Calculated properties

Q: What does GGA-PBE give for PdPt3GeSi3 [Pm, monoclinic] (remark: doubtful: it includes the strain energy of another functional's geometry)?
A: The energy of mixing from Pt4GeSi3 and Pd4GeSi3 in the Pm structure is -13.98 meV/atom.